[rev-vdW-DF2] NO adsorbed on Ru(0001) precovered with 0.6 cymene per nm², 1.59 nm² cell, cymene: p-cymene: shortest N-Ru distance (adsorbate N, surface Ru) = 2.03 angstrom, N-O bond length of the adsorbed species = 1.24 angstrom